1. beta-P2Zn, substitutional Cu on the Zn site (site 1 of 2), substitution level 1/8: GGA-PBEsol (remark: doubtful) substitution energy E_sub 0.26 eV
2. NiPdSb (space group #216), substitutional Si on the Sb site, substitution level 1/8: PET-MAD-S 1.6 (machine-learned potential) substitution energy E_sub 0.43 eV